First-principles data

Calculations on Ag_i in low quartz (SiO2) (charge +2, spin 1/2, about C2 symmetry, nucleus: O with 2 Si at 1.63 to 1.66 Å and 1 Ag at 2.50 Å, 2.5 Å from the atom with the most spin, mean of 2 alike) with HSE06 yield a Np↑ − Np↓ in the atom's PAW sphere of 0.022 electrons.
With RPBE//rev-vdW-DF2, we obtain for the H adatom on Ru(10-15) at an initial EtCp coverage of 2.4 nm⁻² (slab cell with a surface area of 1.69 nm²) (remark: the same calculation in rev-vdW-DF2 missed its lab check on clean surfaces; the clean surface's cell may differ in width) an adsorption energy penalty vs. the clean surface (positive = weaker binding) of 0.21 eV.
Calculations on C_i in alpha-Al2O3 (R-3c) (total spin moment of 1 μB in the +1 charge state and 0 μB in the 0 charge state, with a metastable structure in the 0 charge state) with r2SCAN (remark: one charge is never the lowest (negative U); such energies were too low in their lab check) yield a vertical emission energy for radiative electron capture at charge state +1 of 0.62 eV, a vertical defect-to-conduction-band transition energy, initial charge 0 of 5.63 eV, a vertical emission energy for radiative hole capture at charge state 0 of 1.53 eV and a vertical absorption energy for exciting a valence band electron to the defect at charge +1 of 6.53 eV.
Calculations on the etch step (*Ge)2GeBr2 + HBr(g) → (*Ge)GeBr3 + *GeH (HBr breaking the Ge-Ge back bond; once the site has reacted with 1 Br2) on Ge(100)-(2×1):Br with one Br per dimer atom (A_cell = 1.28 nm²) with rev-vdW-DF2//r2SCAN+rVV10 (remark: not checked against measurements; includes the strain of a crowded layer; one ligand starts as a bridge to another atom) yield an E_ads of the reactant (negative if bound) of -0.21 eV and an energy of reaction from isolated reactants to product at the most favorable site sampled of 0.53 eV.
Calculations on the gas-phase reaction Fe(C6H6)(dmbd) → Fe(dmbd) + C6H6 (dmbd: 2,3-dimethylbutadiene) with a collision-limit estimate on r2SCAN-D4//PBE0-D3(BJ) (remark: not checked against measurements) yield a log₁₀ of the upper-bound high-pressure-limit rate coefficient in s⁻¹ at 200 °C of -5.8, a log₁₀ of the upper-bound high-pressure-limit rate coefficient in s⁻¹ at 300 °C of -1.2 and a log₁₀ of the upper-bound high-pressure-limit rate coefficient in s⁻¹ at 400 °C of 2.0.
Calculations on MeCp-precovered Ir(111) (1.9 ligands/nm²) with adsorbed N2H4 (slab cell with a surface area of 1.61 nm²) with optB88-vdW//rev-vdW-DF2 (remark: the same calculation in rev-vdW-DF2 missed its lab check on clean surfaces) yield an adsorption energy E_ads (negative = bound) of -1.26 eV.
With optB86b-vdW, we obtain for a bilayer of α-In2Se3-type Ga2S3 (fourfold side down) in AbBcA CbBaC stacking (registry given bottom first, anions in caps) (remark: not checked against measurements) a VBM relative to the vacuum level above of -6.926 eV and a CBM energy referenced to the top-surface vacuum level of -6.584 eV.
With r2SCAN, we obtain for an O atom (neighbours Zn at 1.95 Å (which has 4 O), Zn at 1.96 Å (4 O), In at 2.07 Å (4 O); 2.32 Å from the defect) at an O vacancy (charge +1; the missing O was bonded to 1 In, 1 Ga and 2 Zn; nearest metals Ga at 1.8 Å, Zn at 1.9 Å, In at 2.5 Å, Zn at 2.8 Å and Ga at 3.6 Å) in a-InGaZnO4 (cooling rate 3 K/ps) (remark: not checked against measurements; a learned potential made the glass; it may ionize in a larger cell; this form is never the stable one in HSE06) a Fermi contact coupling A_iso of ¹⁷O of -78.0 MHz, an oxygen-17 principal hyperfine parameter A of smallest magnitude of -64.0 MHz, a principal ¹⁷O hyperfine coupling constant of intermediate magnitude of -65.0 MHz and a principal ¹⁷O hyperfine coupling constant of largest magnitude of -105 MHz.
Calculations on polar orthorhombic (Pca21) HfO2 with Si on 6.25% of the cation sites ((001) film at -3% biaxial strain, one quasi-random Hf30Si2O64 cell, single domain, axis 1 the long one and 3 along the polarization as counted from fluorite) with LDA (remark: not checked against measurements) yield a C11 of 490 GPa, a C22 of 395 GPa, a C33 of 400 GPa, a C23 of 170 GPa, a C13 of 156 GPa and a C12 of 227 GPa.
With ωB97M-V//ωB97X-D3(BJ), we obtain for the IrF⁻ + O dissociation channel of isolated IrOF⁻ (remark: not checked against measurements) a D(0 K) of 6.38 eV.
Calculations on the gas-phase dissociative electron attachment e⁻ + GeH2Et → GeHEt⁻ + H with r2SCAN-D4//ωB97X-D3(BJ) (remark: not checked against measurements) yield a thermochemical reaction threshold ΔE(0 K) of 1.52 eV.
With HSE06, we obtain for Li2MgIn (Fm-3m) (r2SCAN structure) an average Fermi velocity of 11.5 ×10⁵ m/s.
With scalar-relativistic PBE0, we obtain for the V + Re system (two neutral atoms in free space) (lowest electronic state found, head-on collision, vs. center-of-mass energy) (remark: not checked against measurements) a classical turning point at 300 eV of 0.838 Å, a classical turning point at 1000 eV of 0.629 Å and a classical turning point at 3000 eV of 0.452 Å.
Calculations on the gas-phase reaction BiMe2(NEtMe) → BiMe2 + NEtMe with a collision-limit estimate on r2SCAN-D4//PBE0-D3(BJ) (remark: not checked against measurements) yield a log₁₀ of the upper-bound high-pressure-limit rate coefficient in s⁻¹ at 200 °C of 2.4, a log₁₀ of the upper-bound high-pressure-limit rate coefficient in s⁻¹ at 300 °C of 5.4 and a log₁₀ of the upper-bound high-pressure-limit rate coefficient in s⁻¹ at 400 °C of 7.5.
Calculations on the gas-phase dissociation SiCl2(NMe3)⁻ (in loosely held pieces) → SiCl(NMe3) + Cl⁻ with ωB97M-V//ωB97X-D3(BJ) (remark: not checked against measurements) yield a D(0 K) of 1.04 eV.
With scalar-relativistic MP2, we obtain for the Cl + Os system (two neutral atoms in free space) (lowest electronic state found, relative to the separated-atom limit) (remark: not checked against measurements; lacks spin-orbit coupling, which matters here) an interaction energy at a separation of 1 Å of 128.7 eV, an interaction energy at a separation of 1.1 Å of 79.45 eV, an interaction energy at a separation of 1.2 Å of 48.34 eV, an interaction energy at a separation of 1.3 Å of 28.96 eV, an interaction energy at a separation of 1.4 Å of 16.70 eV and an interaction energy at a separation of 1.5 Å of 8.973 eV.